Computed values

formula	space group	functional	theoretical minimum direct band gap [eV]
barium zinc niobate (Ba3ZnNb2O9)	P-3m1	HSE06	4.57